formula; symmetry; system; functional; result; observed
Ti5Ru4Pd; P4/mmm; -; r²SCAN; "field gradient Vzz (Pd) -1.47 ×10²¹ V/m²; field gradient's asymmetry (Pd) 0.00; quadrupole coupling size (Pd) 23.5 MHz; highest NQR line (Pd) 7.06 MHz"; -
rhombohedral Rb2PtI6O18; No. 148; -; HSE06; "calculated least direct gap 4.07 eV; calculated band gap with spin-orbit coupling 3.90 eV; calculated least direct gap with spin-orbit coupling 4.02 eV"; -
Ga2ThBr6; Pnnm; -; r²SCAN+rVV10; "field gradient Vzz (Ga) -0.76 ×10²¹ V/m²; field gradient's asymmetry (Ga) 0.45; quadrupole coupling size (Ga) 3.16 MHz; highest NQR line (Ga) 1.63 MHz; field gradient Vzz (Th) -8.91 ×10²¹ V/m²; field gradient's asymmetry (Th) 0.74"; -
trigonal ordered Hg1.5Cd1.5SbBr3; No. 164; -; r²SCAN+rVV10; "field gradient Vzz (Sb) -2.41 ×10²¹ V/m²; field gradient's asymmetry (Sb) 0.00; quadrupole coupling size (Sb) 31.6 MHz; highest NQR line (Sb) 9.49 MHz; field gradient Vzz (Br) 19.1 ×10²¹ V/m²; field gradient's asymmetry (Br) 0.89"; -
trigonal HfHg3Se2F6; No. 164; -; r²SCAN shifted to the HSE06 gap; "refractive index at 589 nm (across c) 2.13; refractive index at 589 nm (along c) 2.02"; -
tetragonal ZnRh5V4; No. 123; -; r²SCAN; states at the Fermi level 0.70 per eV per atom; -
MgIr2Ga3; Cmmm; 193Ir Mössbauer spectrum; r²SCAN; isomer shift against Ir metal (Ir) -0.39 mm/s; -
monoclinic Sc3LiNa2Se6; No. 12; -; r²SCAN; "electron density of states mass 1.9 m_e; effective density of conduction states at 300 K 6.6e+19 per cm³; distance to the next conduction band 0.20 eV; hole mass 0.59 m_e; hole density of states mass 1.3 m_e; effective density of valence states at 300 K 3.9e+19 per cm³"; -
tetragonal AuZr2Sc; No. 99; -; r²SCAN; states at Fermi level with spin-orbit coupling 0.74 per eV per atom; -
tetragonal Pt3PdLa2Sb4; No. 115; -; r²SCAN; states at Fermi level with spin-orbit coupling 0.29 per eV per atom; -
rhombohedral TaAgO3; No. 161; -; r²SCAN; "energy above hull 0.0 meV/atom; cohesive energy 6.10 eV/atom; density 9.23 g/cm³; formation energy with spin-orbit coupling -2.226 eV/atom"; TaAgO3 (perovskite type): density = 9.244 g/cm³ (X-ray cell volume)
Sc2Pt4GaSi3; P-4m2; -; r²SCAN; "electrons per atom (filled shells, Sc 3d) 1.8; band centre from the Fermi level (filled shells, Sc 3d) -2.26 eV; electrons per atom (filled shells, Pt 5d) 9.0; band centre from the Fermi level (filled shells, Pt 5d) -4.64 eV; electrons per atom (filled shells, Ga 4s) 1.1; band centre from the Fermi level (filled shells, Ga 4s) -7.55 eV"; -